Task: estimate the HSE06 result for the Sn_In defect (12-fold site) in In2PdSc (space group C2/m) (substituted fraction x = 1/16).
Answer: density of states within about 0.4 eV of the Fermi energy 0.451 states/eV per atom